DFT results

At the RPBE on rescaled r2SCAN geometries level, H bound to the C vacancy in AlCTi2 [P6_3/mmc, hexagonal] (H neighboring 6 Ti, incl. C vacancy formation, μ_H from H2(g), μ_C from pure C) (remark: not checked against measurements) shows an E_sol (no ZPE) of 2.48 eV and an energy of dissolution (r2SCAN ZPVE included) of 2.50 eV.
According to RPBE on r2SCAN geometries, interstitial Ti in tungsten disilicide [I4/mmm, tetragonal] (remark: not checked against measurements; may not be converged with the cell's size) has a solution energy of Ti relative to bulk Ti of 6.31 eV.
At the PBE0-D3(BJ) on r2SCAN+rVV10 geometries level, one Ar atom in Si32P4O74 supercell representing PSG with Si/P = 8 (guest in the most stable position of one cell, its centre 3.31 Å from the nearest atom of the empty glass, nearest guest–host pair Ar–O at 3.32 Å) (remark: not checked against measurements; the glass is a bond-switching model) shows an E_sol (vs. free gas, < 0 if bound) of -0.25 eV.
According to DD-PBE0 on r2SCAN geometries, interstitial Na in amorphous Zn2SiO4 (charge state +1, EF at midgap, averaged over the lowest-energy site of each cell) (remark: not checked against measurements; a learned potential made the glass; the glass settled further in some cells) has a dissolution energy with respect to a free Na atom of -4.24 eV.